GFN1-xTB (tight binding) gives SnPt3Se8 [P-3m1, #164] (remark: doubtful: it relaxed to a cell whose proportions differ from the given one's by over 8%) a mean density of states in a window of roughly ±0.4 eV centred on E_F of 0.432 states/eV per atom. optB88-vdW predicts that Au7Cu2In2 [Immm] (on the lattice of Au7Ag2In2) has a mean density of states in a window of roughly ±0.4 eV centred on E_F of 0.315 states/eV per atom.